Computed values

Calculations on a Zn atom (bonded to 4 O; 3.47 Å from the defect) at an O vacancy holding one H (charge +1; as H on metal; the missing O was bonded to 3 In and 1 Zn; nearest metals In at 2.1 Å, In at 2.3 Å, In at 2.4 Å, Zn at 2.4 Å and Zn at 3.0 Å) in amorphous InGaZnO4 with DFT (r2SCAN) (remark: such values missed their lab check; a learned potential made the glass) yield a ⁶⁷Zn quadrupole coupling constant (C_Q) of 19.8 MHz and an electric field gradient asymmetry parameter of 0.63.

Calculations on a Zn atom (neighbours O at 1.96, 2.00 and 2.01 Å; H at 1.70 Å; nearest metal Zn at 2.87 Å; 1.7 Å from the defect) at an O vacancy holding one H (charge +1; as H on metal; the missing O was bonded to 1 In and 4 Zn; nearest metals Zn at 1.8 Å, Zn at 2.2 Å, In at 2.2 Å, Zn at 2.6 Å and Zn at 2.7 Å) in amorphous In-Zn-O with In:Zn = 1:5 with DFT (r2SCAN) (remark: such values missed their lab check; a learned potential made the glass) yield a ⁶⁷Zn quadrupole coupling constant (C_Q) of -14.4 MHz and an electric field gradient asymmetry parameter of 0.69.

With DFT (r2SCAN), we obtain for a Zn atom (bonded to 4 O at 1.91 to 2.03 Å) in amorphous In-Ga-Zn oxide (In:Ga:Zn = 1:3:6) (defect-free, quenched sample 4) (remark: such values missed their lab check; a learned potential made the glass) a ⁶⁷Zn quadrupole coupling constant (C_Q) of 23.6 MHz and an electric field gradient asymmetry parameter of 0.65.

Calculations on a Zn atom (bonded to 4 O; 3.93 Å from the defect) at interstitial H (charge +1; as a hydroxyl; nearest metals Zn at 2.3 Å, In at 2.4 Å, In at 2.5 Å, Zn at 2.6 Å and In at 3.0 Å) in amorphous In-Ga-Zn-O (In:Ga:Zn = 5:1:6) with HSE06 on r²SCAN geometries (remark: such values missed their lab check; a learned potential made the glass) yield a ⁶⁷Zn quadrupole coupling constant (C_Q) of 25.1 MHz.

Calculations on a Zn atom (bonded to 4 O; 3.85 Å from the defect) at an O vacancy holding two H (charge +2; as one H on metal and a hydroxyl; the missing O was bonded to 1 In and 3 Zn; nearest metals Zn at 2.0 Å, Zn at 2.0 Å, In at 2.1 Å, Zn at 2.4 Å and Zn at 3.6 Å) in amorphous In-Ga-Zn-O (In:Ga:Zn = 1:1:2) with DFT (r2SCAN) (remark: such values missed their lab check; a learned potential made the glass) yield a ⁶⁷Zn quadrupole coupling constant (C_Q) of 25.4 MHz and an electric field gradient asymmetry parameter of 0.67.

Calculations on a Zn atom (bonded to 4 O; 3.69 Å from the defect) at an O vacancy holding one H (charge +1; as H on metal; the missing O was bonded to 2 Ga and 2 Zn; nearest metals Zn at 1.6 Å, Zn at 1.9 Å, Ga at 3.1 Å, Zn at 3.1 Å and Ga at 3.2 Å) in amorphous Ga-Zn-O with Ga:Zn = 1:1 with LAK on r²SCAN geometries (remark: such values missed their lab check; a learned potential made the glass; includes a lasting rearrangement of the glass) yield a ⁶⁷Zn quadrupole coupling constant (C_Q) of -16.1 MHz.

Calculations on a Zn atom (bonded to 4 O and 1 H; to 5 O without the defect; 1.92 Å from the defect) at interstitial H (charge -1; as H on metal; nearest metals Zn at 1.6 Å, Zn at 1.9 Å, In at 2.7 Å, Zn at 2.9 Å and Zn at 2.9 Å) in amorphous In-Zn-O with In:Zn = 1:3 with DFT (r2SCAN) (remark: such values missed their lab check; a learned potential made the glass; usually not the lowest form at this charge; includes a lasting rearrangement of the glass) yield a ⁶⁷Zn quadrupole coupling constant (C_Q) of 17.4 MHz and an electric field gradient asymmetry parameter of 0.85.

With HSE06 on r²SCAN geometries, we obtain for a Zn atom (bonded to 5 O; 2.59 Å from the defect) at an O vacancy holding one H (charge -1; as H on metal; the missing O was bonded to 3 In and 1 Zn; nearest metals In at 1.9 Å, In at 2.2 Å, In at 2.2 Å, In at 2.4 Å and Zn at 2.9 Å) in amorphous In-Ga-Zn-O (In:Ga:Zn = 4:2:3) (remark: such values missed their lab check; a learned potential made the glass; it may ionize in a larger cell; metals trap two of the electrons, and in HSE06 such forms are almost never as stable as charge +1) a ⁶⁷Zn quadrupole coupling constant (C_Q) of 14.2 MHz.